Simulation summary

At the RPBE on r²SCAN geometries level, Mn substituting for Mo at the (110) stacking fault in moly disilicide (MoSi2) (I4/mmm) (R = 1/4[1-11]) (remark: not checked against measurements; the guest's magnetic state differs between sites) shows an E_seg at the site nearest the fault plane, negative for binding of -0.178 eV.
At the r²SCAN+rVV10 level, interstitial Mg in α-SnO (P4/nmm) shows a dNN(Mg–O) at q = +2 of 1.97 Å.
At the CCSD(T)//PBE0-D3(BJ) level, the gas-phase reaction cyclo[CH(SiCl3)CHCHCHCH] → cyclo[C(SiCl3)CHCHCHCH] + H (remark: not checked against measurements) shows a ΔrH(298 K) of 349.0 kJ/mol.
According to DFT-r2SCAN, an O atom (bonded to 1 In, 1 Ga and 2 Zn; 2.83 Å from the defect) at interstitial H (charge -1; as a hydroxyl; nearest metals Ga at 2.5 Å, In at 2.6 Å, In at 2.8 Å, In at 2.8 Å and In at 3.1 Å) in InGaZnO4 (amorphous, low density, 5.24 g/cm³) (remark: such values missed their lab check; a learned potential made the glass; metals trap two of the electrons, and in HSE06 such forms are almost never as stable as charge +1) has an oxygen-17 quadrupolar coupling C_Q of 3.24 MHz and a quadrupolar asymmetry of 0.67.
According to r²SCAN on HSE06 geometries, the Ge_Al-v_O complex in sapphire (aluminum(III) oxide) (q = -2, S = 1/2, approximately C1 symmetry) has a N↑ − N↓ summed over all Al atoms of 0.17 electrons, a N↑ − N↓ summed over all Ge atoms of 0.51 electrons and a N↑ − N↓ summed over all O atoms of 0.33 electrons.
According to DFT-r2SCAN, a Zn atom (bonded to 5 O; to 4 O without the defect; 2.74 Å from the defect) at interstitial H (charge -1; as a hydroxyl; nearest metals Zn at 2.3 Å, Zn at 2.6 Å, Zn at 2.6 Å, Zn at 2.6 Å and Zn at 2.7 Å) in indium zinc oxide (amorphous, 1 In per 2 Zn) (remark: not checked against measurements; a learned potential made the glass; it may ionize in a larger cell; metals trap two of the electrons, and in HSE06 such forms are almost never as stable as charge +1; without the cell's charged background, about 0.2 eV higher per unit of positive charge; with the core hole its sign may differ) has a Zn 1s BE shift (initial state only) vs. mean Zn BE of the defect-free film of -0.19 eV and a Zn 1s binding energy shift in the initial-state approximation, relative to the same atom without the defect of -0.39 eV.
At the ωB97X-D3(BJ) level, gaseous GeCl(OH)3 (name: chlorotrihydroxygermane) shows a vibrational zero-point energy of 1.165 eV, a lowest harmonic vibrational frequency of 77 cm^-1 and a largest harmonic wavenumber of 3896 cm^-1.
According to DFT-r2SCAN, an O atom (bonded to 3 Ga; 3.75 Å from the defect) at interstitial H (charge -1; as H on metal; nearest metals Ga at 1.5 Å, Ga at 2.5 Å, In at 2.5 Å, Ga at 3.0 Å and Ga at 3.2 Å) in indium gallium oxide (amorphous, 1 In per 5 Ga) (remark: such values missed their lab check; a learned potential made the glass; usually not the lowest form at this charge; includes a lasting rearrangement of the glass; the sign means little, as η is near 1) has an oxygen-17 quadrupolar coupling C_Q of -3.83 MHz and a quadrupolar asymmetry of 0.91.
At the r²SCAN+rVV10 level, one Au atom on free-standing monolayer 1H-WSe2 with one W vacancy (remark: not checked against measurements; from below, a trap on the path costs more to leave; leaving the opening costs more) shows an out-of-plane diffusion barrier across the sheet from the top side, from the landing site of 0.01 eV and a through-sheet diffusion barrier from below, starting at the landing site of 0.01 eV.
According to a collision-limit estimate on r²SCAN-D4//PBE0-D3(BJ), the gas-phase reaction TaCl2(NH2)3 → TaCl2(NH2)2 + NH2 (remark: not checked against measurements) has an upper-bound log10 k(p→∞) at 200 °C, with k in s⁻¹ of -19.0, an upper-bound log10 k(p→∞) at 300 °C, with k in s⁻¹ of -12.4 and an upper-bound log10 k(p→∞) at 400 °C, with k in s⁻¹ of -7.8.
According to r²SCAN+rVV10, La-substituted polar orthorhombic ZrO2 with La on 6.25% of cation sites and 1.56% of the O sites vacant to compensate it ((111) film, 0% biaxial strain, one Zr30La2O63 SQS) has a volume per cation of 34.59 Å^3, a mean polar shift of the anions from ideal fluorite positions of 0.275 Å and an average biaxial film stress σf (compressive negative) of 0.2 GPa.
According to RPBE at r²SCAN's lattice, the B_Si-Pt_Si complex in elemental silicon-I (charge 0, Cs but nearly C3v symmetry, local vibrational mode: the 2nd highest of 2) has a harmonic vibrational frequency (64-site supercell, single k-point) of 580 cm^-1.
At the DFT-r2SCAN level, the Σ13 (510)[001] symmetric tilt grain boundary in C11b WSi2 shows a distance from the center of the largest interstitial hole to the nearest nucleus of 1.99 Å.
According to optB88-vdW//rev-vdW-DF2, the reaction Ir(Me-amd)(CO)2* → Ir(Me-amd)(CO)* + CO* on Al/Ir-terminated IrAl(110) (Me-amd: N,N'-dimethylacetamidinate) (remark: this method puts whole depositions too far uphill) has a surface reaction energy ΔE, each adsorbate in its own cell of -0.71 eV.
According to HSE06-D3(BJ)//r²SCAN+rVV10, the etch reaction MgCl2(s) + N2H4(g) → MgCl2(N2H4)(g) of bulk MgCl2 crystal (R-3m) (remark: only r2SCAN+rVV10 has a lab check's verdict) has an overall reaction energy per atom removed of 1.43 eV.
According to optB88-vdW//rev-vdW-DF2, the reaction cyclo[C(CH2CH3)(SiCl)CHCHCHCH]* → cyclo[C(CH2CH3)(Si)CHCHCHCH]* + Cl* on Ni/Si-terminated NiSi(010) (axes b < a < c) (remark: not checked against measurements) has a surface reaction energy ΔE, each adsorbate in its own cell of 0.04 eV.